Computed values

Task: estimate the r²SCAN result for In₅Sc₄Sr (P4/mmm).
Answer: Drude plasma energy ħΩ_p 2.97 eV, root-mean-square Fermi velocity 3.54 ×10⁵ m/s, λ × ρ_0 23.8 ×10⁻¹⁶ Ω m², ω_p,min 1.88 eV, maximum plasma frequency 3.38 eV and ρ × λ (best axis) 17.7 ×10⁻¹⁶ Ω m²

Q: What does r²SCAN give for Rh₂MgSi₂ (I4/mmm)?
A: The Drude plasma energy ħΩ_p is 5.02 eV, the root-mean-square Fermi velocity is 6.64 ×10⁵ m/s, the λ × ρ_0 is 13.2 ×10⁻¹⁶ Ω m², the ω_p,min is 4.59 eV, the maximum plasma frequency is 5.79 eV and the ρ × λ (best axis) is 10.1 ×10⁻¹⁶ Ω m².

Task: estimate the r²SCAN result for Zr2TiNi2Pd2As4 (Pm).
Answer: Drude plasma energy ħΩ_p 1.09 eV, root-mean-square Fermi velocity 2.30 ×10⁵ m/s, λ × ρ_0 101 ×10⁻¹⁶ Ω m², ω_p,min 0.87 eV, maximum plasma frequency 1.22 eV and ρ × λ (best axis) 86.1 ×10⁻¹⁶ Ω m²

Q: What does r²SCAN give for CuSe (Cmcm)?
A: The Drude plasma energy ħΩ_p is 3.21 eV, the root-mean-square Fermi velocity is 5.04 ×10⁵ m/s, the λ × ρ_0 is 24.4 ×10⁻¹⁶ Ω m², the ω_p,min is 1.34 eV, the maximum plasma frequency is 3.92 eV and the ρ × λ (best axis) is 16.2 ×10⁻¹⁶ Ω m².